orthorhombic TaW3Nb (space group Fmm2) by WC => N(E) within ~0.4 eV of E_F 0.590 states/eV per atom
Ta6Ga5 (space group P63/mmc), Cd substituting for Ga (next to 8 Ta), 1 in 20 by PBEsol => N(E) within ~0.4 eV of E_F 0.468 states/eV per atom
tetragonal Sr3Pt4Zn4 (space group I-42m), neutral Pt vacancy, 33-atom supercell by BEEF-vdW => N(E) within ~0.4 eV of E_F 0.356 states/eV per atom
monoclinic Ir3Rh (space group C2/m) by r²SCAN => N(E) within ~0.4 eV of E_F 1.002 states/eV per atom
CoAl4 (space group I4/mmm), neutral Al vacancy (13-fold site), 25-atom cell by r²SCAN => N(E) within ~0.4 eV of E_F 0.398 states/eV per atom
orthorhombic Sr2Pd3ZnSi4 (space group C222) by HSE06 => N(E) within ~0.4 eV of E_F 0.331 states/eV per atom
rhombohedral LaNiAl4Ge2 (space group R-3m), neutral La vacancy, 32-atom supercell by HLE17 => N(E) within ~0.4 eV of E_F 0.439 states/eV per atom
trigonal Nb10Sn7 (space group P-31m), neutral interstitial O, 34-atom supercell by HSE03 => N(E) within ~0.4 eV of E_F 0.533 states/eV per atom
rhombohedral NiB4 (space group R-3m), B-site Ga (7-fold site), 1 out of 52 by PBEsol => N(E) within ~0.4 eV of E_F 0.174 states/eV per atom
tetragonal LaZnNiGe2 (space group I-4m2), Zn-site Mg, 1 out of 5 by PBEsol => N(E) within ~0.4 eV of E_F 0.324 states/eV per atom
L12 FePd3 (space group Pm-3m) by PBEsol => N(E) within ~0.4 eV of E_F 1.016 states/eV per atom, spin polarization near the Fermi level -50.21 %, maximum local spin moment 3.324 μ_B; vs measured: ordered moment 3 μB (Cu3Au (L1_2) type, ordered, for Fe, extrapolated to 0 K, neutron diffraction and magnetization)
cubic TiNi4Cu (space group F-43m), Cu-site Ag, 1 out of 4 by PBEsol => N(E) within ~0.4 eV of E_F 0.757 states/eV per atom
tetragonal HfAlC2 (space group P4/mmm), neutral C vacancy (next to 4 Al and 2 Hf), 32-atom supercell by r²SCAN => N(E) within ~0.4 eV of E_F 0.347 states/eV per atom
rhombohedral Zn2VFe3O8 (space group R-3m), O-site S (next to 3 Fe and 1 Zn), 1 out of 16 by PBEsol => N(E) within ~0.4 eV of E_F 0.550 states/eV per atom, spin polarization near the Fermi level -5.50 %, total spin magnetic moment of the cell 25.36 μ_B, maximum local spin moment 3.614 μ_B
tetragonal Mo3B2 (space group P4/mbm), Mo-site Si (6-fold site), 1 out of 18 by PBEsol => N(E) within ~0.4 eV of E_F 0.499 states/eV per atom
(100)-oriented orthorhombic Rh2Sb surface (space group Pnma), d_slab = 5.7 Å by r2SCAN+D3(BJ)-ATM => N(E) within ~0.4 eV of E_F 0.935 states/eV per atom
A15 Nb3Sn (space group Pm-3n), Fe substituting for Sn, 1 in 8 by vdW-DF-cx => N(E) within ~0.4 eV of E_F 1.072 states/eV per atom, total spin magnetic moment of the cell 0.003 μ_B
orthorhombic La2Pt4PdGa3 (space group C222), Ga-site Pb (8-fold site), 1 out of 9 by HSE12 => N(E) within ~0.4 eV of E_F 0.332 states/eV per atom
tetragonal HfMnIr2Co2Al2 (space group P-4m2), neutral Co-on-Hf antisite, 32-atom supercell by r²SCAN => N(E) within ~0.4 eV of E_F 0.262 states/eV per atom, spin polarization near the Fermi level 40.57 %, total spin magnetic moment of the cell 25 μ_B, maximum local spin moment 3.531 μ_B
cubic MnCo2Al (space group Fm-3m), Co-site Be, 1 out of 16 by PBEsol => N(E) within ~0.4 eV of E_F 0.638 states/eV per atom, spin polarization near the Fermi level 64.86 %, total spin magnetic moment of the cell 31.02 μ_B, maximum local spin moment 2.591 μ_B
orthorhombic V5Au (space group Cmmm) by HISS => N(E) within ~0.4 eV of E_F 0.558 states/eV per atom
hexagonal ScAuGa (space group P-6m2), neutral Au-on-Ga antisite, 36-atom supercell by rev-vdW-DF2 (remark: doubtful) => N(E) within ~0.4 eV of E_F 0.502 states/eV per atom
CoPd2Ni5 (space group C2/m) by PBEsol => N(E) within ~0.4 eV of E_F 1.343 states/eV per atom, spin polarization near the Fermi level -58.81 %, maximum local spin moment 1.775 μ_B
tetragonal LiMnAs (space group P4/nmm), neutral As-on-Mn antisite, 24-atom supercell by LDA => N(E) within ~0.4 eV of E_F 0.338 states/eV per atom, spin polarization near the Fermi level -25.05 %, total spin magnetic moment of the cell 4.167 μ_B, maximum local spin moment 3.341 μ_B